crystal; symmetry; system; method; mean nearest-neighbour distance [Å]; film thickness (nucleus to nucleus) [Å]; minimum interatomic distance [Å]
AgAsO3; C2/m; (110) surface, 12.2 Å film; PBEsol; 1.907; 11.91; 1.676
Cs2AgBiCl6; I4/m; (100) surface, 7.5 Å film; PBEsol; 2.674; 7.251; 2.336